Computed values

BiCuS₂ (space group Pnma) / HSEsol / E_form: -0.4 eV per atom [experimental value: formation enthalpy = -138.2 kJ/mol (298 K, EMF)]
BiCrO3 (space group Cmcm) / r2SCAN+U / E_form: -1.8 eV per atom
Sr₂MnReO₆ (space group C2/m) / r²SCAN / E_form: -2.5 eV per atom
CaPdIn4 (space group Cmcm) / r²SCAN / E_form: -0.5 eV per atom
Li₂AgP (space group P6₃/mmc) / r2SCAN+rVV10 / E_form: -0.3 eV per atom
Sn₂O₂F₉ (space group Immm) / PBE / E_form: -1.9 eV per atom
BaCuSb₂ (space group I4/mmm) / PBE / E_form: -0.5 eV per atom
Fe₃TiO₆ (space group P1) / r2SCAN+U / E_form: -2.1 eV per atom
Ti₃Ta₂N₆ (space group C2/m) / r²SCAN / E_form: -1.6 eV per atom
Er₂AuCl₇ (space group C2) / vdW-DF3-opt2 / E_form: -2.0 eV per atom
CdTe (space group I4₁md) / r2SCAN+D4 / E_form: -0.2 eV per atom [experimental value: CdTe (F-43m): formation enthalpy = -102.6 kJ/mol (298 K)]
CaPtO₃ (space group R3̄) / vdW-DF3-opt2 / E_form: -1.7 eV per atom